DFT results

According to HSE06, orthorhombic CdSiAsP [I2_12_12_1, #24] (1 + 1 superlattice) has a mean distance from As to its 4 nearest neighbours of 2.490 Å.
According to HSE06, orthorhombic Ga2AsP [Pmc2_1, #26] (1 + 1 superlattice) has a mean distance from As to its 4 nearest neighbours of 2.449 Å.
According to HSE06, triclinic InAl2GaAsPSb2 [P1, #1] (2 + 2 superlattice) has a mean distance from As to its 4 nearest neighbours of 2.506 Å.